Q: What does DFT (r2SCAN) give for rhodium (space group Fm-3m) (under isotropic tensile stress) (remark: run without spin, though a magnetic state lies lower at the highest stress; past the first instability in r2SCAN)?
A: The smallest rhodium–rhodium separation at maximum stress between atoms that were neighbours at zero strain is 3.01 Å and the largest separation of initially neighboring rhodium atoms at the highest stress reached is 3.01 Å.